Calculated properties

Compound  Space group  experiment  Method  Calculated bandgap energy [eV]
As2Te3  C2/m  band gap = 1.0 eV (monoclinic, 0 K)  HSE06+D3  0.6
LiYSiO4  P21/c  -  HSE06  7.0
olivine-type dicalcium germanate  -  -  HSE06  5.4
chalcopyrite copper gallium disulfide  I-42d  band gap = 2.43 eV  HSE06  2.1
CaZnF4  I41/a  -  HSE06  7.6
CuZn2AlS4  I-42m  -  B3LYP  3.1
CuAlTeS  Cc  -  HSE06  2.5
Sr7PbCu8O16  I4/mmm  -  r²SCAN+U  0.7
Mg8Cd16Zn7MoSe32  C2  -  HSE06  0.9
Lu5S2  C2/c  -  r2SCAN  0.0
warwickite-type MgGaO(BO3)  -  -  HSE06  5.3
Rb2In7Bi  P-4m2  -  r²SCAN+rVV10  0.0